DFT results

formula & case & theory & remark & ΔE$_B$(Ga 2p) with respect to the pristine-film Ga average [eV] \\
\hline
glassy InGaZnO$_4$ & Ga atom (neighbours O at 1.95, 1.97, 2.05, 2.07 and 2.07 Å; H at 1.70 Å; nearest metal Ga at 3.02 Å; 1.7 Å from the defect) at interstitial H (charge -1; as H on metal; nearest metals Ga at 1.7 Å, Zn at 1.8 Å, Ga at 2.9 Å, Zn at 2.9 Å and Ga at 3.2 Å) & HSE06 ΔSCF on r2SCAN geometries & not checked against measurements; a learned potential made the glass; usually not the lowest form at this charge; without the cell's charged background, about 0.2 eV higher per unit of positive charge & -0.34 \\